Within r2SCAN+rVV10, Cs4 Er1 La3 S8 [R-3m] is found to have an electron effective mass of 0.62 m_e.